Computed values

| Formula | Space group | Functional | Remark | Result |
|---|---|---|---|---|
| Zr$_{3}$GeO$_{8}$(101) [I$\bar{4}$2m] on CuAlS$_{2}$(101) [I$\bar{4}$2d], lattice match 2 | - | r²SCAN+rVV10 with HSE06 band edges | - | valence band offset ΔE$_{v}$ (positive if lower in CuAlS$_{2}$) -3.15 eV; conduction band offset ΔE$_{c}$ (positive if lower in CuAlS$_{2}$) -0.566 eV |
| LaOI/WS$_{2}$ bilayer | - | HSE06 with r²SCAN's spin-orbit shift | - | theoretical band gap E$_{g}$ of WS$_{2}$ 2.04 eV; theoretical band gap E$_{g}$ of LaOI 4.50 eV |
| LiNbO$_{2}$(0001) [P6$_{3}$/mmc] on Si$_{2}$CN$_{4}$(100) [Aea2] | - | r²SCAN+rVV10 with HSE06 band edges | - | valence band offset ΔE$_{v}$ (positive if lower in Si$_{2}$CN$_{4}$) 3.28 eV; conduction band offset ΔE$_{c}$ (positive if lower in Si$_{2}$CN$_{4}$) -0.125 eV |
| NbAu$_{2}$(11$\bar{2}$0) [P6/mmm]/PbS(100) [Fm$\bar{3}$m] | - | r²SCAN+rVV10 | this method failed a lab check: work of separation | W$_{sep}$ 1.74 J m-2 |
| MgTa on an amorphous HfO$_{2}$ substrate | - | r²SCAN | a learned potential made the glass | vacuum work function of the electrode cleaved from the insulator 3.41 eV; ideal work of separation with unrelaxed surfaces 1.94 J m-2 |
| Pnma TiB(001) on P4/mmm TiAlN2(001) [rock salt (100)] | - | r²SCAN+rVV10 | - | W$_{sep}$ 5.39 J m-2; shortest interfacial contact distance 1.51 Å; work function difference (TiB minus TiAlN$_{2}$) 2.21 eV |
| In(101) [I4/mmm]/KInTe$_{2}$(100) [I4/mcm] interface | - | r²SCAN+rVV10 with HSE06 band edges | this method failed a lab check: a barrier's change between two metals on one substrate | electron injection barrier 0.0521 eV; hole injection barrier 1.56 eV |
| HfNI/W$_{0.25}$Mo$_{0.75}$S$_{2}$ bilayer | - | r²SCAN+rVV10 | - | binding energy per unit area 16.9 meV/Å²; interlayer distance 3.57 Å; interface dipole -0.115 eV |
| Pd$_{2}$B(110) [Pnnm]/CaZn$_{2}$As$_{2}$(0001) [P$\bar{3}$m1] | - | r²SCAN+rVV10 | - | shortest interfacial contact distance 2.51 Å; interface dipole -0.162 eV |
| BAs(110) contacted by Mo | - | r²SCAN | - | interfacial energy γ 1.84 J m-2 |
| Co$_{2}$MnSn(111) [Fm$\bar{3}$m]/NiSi$_{2}$(111) [Fm$\bar{3}$m] | - | r²SCAN+rVV10 | - | W$_{sep}$ 4.31 J m-2; shortest interfacial contact distance 2.22 Å; work function difference (Co$_{2}$MnSn minus NiSi$_{2}$) -0.492 eV |
| Y$_{5}$Si$_{3}$ | P6$_{3}$/mcm | r²SCAN | - | volume 24.8 Å3/atom |